SnSi2 (space group I4/mmm) | DFT (PBEsol) | DOS near E$_F$ (about ±0.2 eV): 0.479 states/eV per atom
GaBAs2 (space group R3m) | CHGNet 0.3.0 (machine-learned potential) (remark: doubtful: it relaxed to a cell whose proportions differ from the given one's by over 8%; without LO-TO splitting) | highest phonon wavenumber at q = 0 (without LO–TO splitting): 496 cm^-1
Ti$_2$CoCu (space group P4/mmm) | DFT (PBE) | cell volume per atom: 13.8 Å³/atom
MoReTe$_4$ (space group P$\bar{6}$m2) | revPBE (remark: doubtful: it includes the strain energy of another functional's geometry) | E$_f$: -0.02 eV atom⁻¹
ZrPtGe (space group F$\bar{4}$3m), at 6 GPa | GW (G0W0@PBE) | calculated bandgap: 1.74 eV
SrAl2TiO6 (space group P4/mmm) | DFT (r2SCAN) | a-axis lattice constant: 3.663 Å | lattice constant c: 7.306 Å | density: 4.834 g cm⁻³ | average nearest-neighbor distance: 1.959 Å
ReWMoO$_9$ (space group P2/m) | revTPSS | DOS near E$_F$ (about ±0.4 eV): 0.122 states/eV per atom
VTaC$_2$ (space group R$\bar{3}$m) | revPBE | DOS near E$_F$ (about ±0.2 eV): 0.415 states/eV per atom | Fermi velocity averaged over the Fermi surface: 4.828 10⁵ m/s
ZrTi3N4 (space group R-3m), +1.6% biaxial strain in the (0001) plane | DFT (PBEsol) | a-axis lattice constant: 3.088 Å | lattice constant c: 29.44 Å | density: 5.962 g cm⁻³ | average nearest-neighbor distance: 2.151 Å | shortest bond length from Zr to its first coordination sphere: 2.244 Å | distance from Zr to its farthest first-shell neighbor: 2.244 Å
Hf$_2$CN (space group P4/mmm) | DFT (PBE) (remark: doubtful) | E$_f$: -1.39 eV atom⁻¹
CuAlTe$_2$ (copper aluminum ditelluride), 2D form, +3% uniaxial strain in its plane, at right angles to a shortest lattice vector | GLLB-SC (remark: doubtful) | m$_h$* (harmonic average over directions): 0.373 m0
SrTiO$_3$ (STO) (space group Amm2), +2% biaxial strain in the (010) plane, other dimensions held | HSEsol | calculated bandgap: 3.54 eV; vs measured: unstrained SrTiO3 (Pm-3m): band gap 3.2 eV (bulk)
CsPbI3 (space group Pm-3m) | r2SCAN+D3(BJ) | elastic constant C$_{44}$: 4.44 GPa | Poisson's ratio (Voigt–Reuss–Hill average): 0.296 | v$_L$ (polycrystal): 2.444 km s⁻¹ | isotropic aggregate V$_S$: 1.316 km s⁻¹ | Debye temperature from elastic constants: 119.0 K
FeTaS$_4$ (space group P$\bar{6}$m2), +4.5% biaxial strain in the (0001) plane | SCAN | calculated bandgap: 0.00 eV
Ag$_3$Cu$_4$Al$_5$ (space group Cmm2), at 20 GPa | EAM (force field) | cell volume per atom: 13.5 Å³/atom
HfSTe (space group P-3m1), on the lattice of MoSTe | vdW-DF | DOS near E$_F$ (about ±0.2 eV): 0.886 states/eV per atom
Mg$_3$Pd$_3$As$_4$ (space group P$\bar{4}$3m) | DFT (PBE) (remark: doubtful: it includes the strain energy of another functional's geometry) | E$_f$: -0.20 eV atom⁻¹
MgHf2O5 (space group Cmcm), at 7.5 GPa | DFT (PBEsol) | cell volume per atom: 12.5 Å³/atom
TaV$_3$O$_8$ (space group Cmmm) | DFT (PBEsol) | net magnetization: 0.33 μ_B/atom
Li2CoGeO4 (space group P2/m) | DFT (PBEsol) | E$_f$: -1.66 eV atom⁻¹
ScNbFe$_4$ (space group P$\bar{6}$m2), at 7.5 GPa | DFT (PBE) | cell volume per atom: 13.0 Å³/atom
Pt$_4$BC (space group I4/mmm) | PET-OMat-S (machine-learned potential) | cell volume per atom: 13.1 Å³/atom
RbNaO (space group P4/nmm) | DFT (r2SCAN) | m$_h$* (harmonic average over directions): 2.994 m0
Ni$_3$Zn$_3$GaSb (space group Amm2) | WC | calculated bandgap: 0.00 eV